r2SCAN gives an O atom (bonded to 1 In, 1 Ga and 2 Zn; to 1 In, 1 Ga and 1 Zn without the defect; 3.09 Å from the defect) at interstitial H (charge -1; as H on metal; nearest metals Ga at 1.6 Å, In at 2.6 Å, Zn at 2.7 Å, In at 3.4 Å and Ga at 3.6 Å) in amorphous InGaZnO4 of low density (4.75 g/cm³) (remark: not checked against measurements; a learned potential made the glass; usually not the lowest form at this charge; without the cell's charged background, about 0.2 eV higher per unit of positive charge; with the core hole its sign may differ) an initial-state O 1s binding-energy shift (relative to its element's mean in the defect-free film) of -0.17 eV and an initial-state O 1s binding-energy shift (relative to the same atom without the defect) of -0.08 eV.